Within r2SCAN+SOC, a neutral silver vacancy (VAg) (5-fold site) in tetragonal Ag2Al2La (space group P4/nmm) (pure-element reservoirs, 40-atom supercell) is found to have a defect formation energy of 1.1 eV.
A neutral lanthanum vacancy (VLa) (site 1 of 3) in tetragonal Au4La3Sr (space group P4/mmm) (pure-element reservoirs, 32-atom supercell) was studied in BEEF-vdW (remark: doubtful: it includes the strain energy of another functional's geometry), where its defect formation energy equals 1.4 eV.
A neutral antimony antisite on the phosphorus site (SbP) (site 3 of 3) in rhombohedral Al2B2P3Sb (space group R3m) (pure-element reservoirs, 32-atom supercell) was studied in r2SCAN, where its defect formation energy equals 0.5 eV.
A neutral sulfur vacancy (VS) (site 1 of 6) in trigonal HfS6SnTi (space group P3m1) (pure-element reservoirs, 36-atom supercell) was studied in HSE06+D3(BJ) (remark: doubtful: it includes the strain energy of another functional's geometry), where its defect formation energy equals 2.8 eV.
Within HSE06+D3(BJ), a neutral Si vacancy in Ge3SiC4 (space group P-6m2) (32-atom cell, from the pure elements) (remark: doubtful: it includes the strain energy of another functional's geometry) is found to have a defect formation energy of 8.3 eV.
Neutral interstitial platinum (Pt_i) in monoclinic Pt4Si4Ti3 (space group C2/m) (pure-element reservoirs, 33-atom supercell) was studied in SCAN (remark: doubtful: it includes the strain energy of another functional's geometry), where its defect formation energy equals 0.8 eV.
Within MS1, a neutral nitrogen vacancy (VN) (site 3 of 4) in monoclinic Hf3N8Nb2Zr3 (space group C2/m) (pure-element reservoirs, 48-atom supercell) (remark: doubtful: it includes the strain energy of another functional's geometry) is found to have a defect formation energy of 3.3 eV.
Within r2SCAN+D3(BJ)-ATM, a neutral iodine vacancy (VI) in tetragonal Cu2I4Zn (space group I-42m) (pure-element reservoirs, 35-atom supercell) is found to have a defect formation energy of 3.6 eV.
A neutral Al vacancy (next to 6 Al, 6 Cu and 2 Ni) in NiCu5Al6 (space group Cmmm) (36-atom cell, from the pure elements) was studied in r2SCAN, where its defect formation energy equals 0.9 eV.
A neutral nickel vacancy (VNi) (next to 8 Al) in tetragonal Al6IrNi3Pt2 (space group P4mm) (pure-element reservoirs, 48-atom supercell) was studied in TM (remark: doubtful: it includes the strain energy of another functional's geometry), where its defect formation energy equals 1.4 eV.
Within HSE06, a neutral tin vacancy (VSn) in monoclinic Ag2HgS3SnTe (space group Cm) (pure-element reservoirs, 32-atom supercell) is found to have a defect formation energy of 2.6 eV.
Within BLYP, a neutral neptunium vacancy (VNp) in tetragonal neptunium hexaboride (NpB6) (space group P4/mmm) (supercell size: 28 atoms, chemical potential limit: B-rich) is found to have a defect formation energy of -0.4 eV.